With MACE-MPA-0 (machine-learned potential), we obtain for AlO₆SiTa in P4₂nm, #102 a bulk modulus of 227 GPa. With revTPSS, we obtain for D024 TiPt3 in P63/mmc (remark: doubtful: the average over energy may be far from the value at the Fermi level itself, and can even change the other way) a density of states within about 0.4 eV of the Fermi level of 0.538 states/eV per atom. Calculations on As₂Co₂Ti in P3̄m1, #164 with DFT (r2SCAN) yield a volume of 14.5 Å³ per atom. Calculations on Ta8V in I4/mmm with PET-OMat-S (machine-learned potential) yield a shear modulus (Hill average) of 35.21 GPa, a Young's modulus (Hill average) of 99.35 GPa, an elastic constant C11 of 232.6 GPa, an elastic constant C12 of 163.2 GPa, an elastic constant C13 of 162.0 GPa and an elastic constant C33 of 234.0 GPa.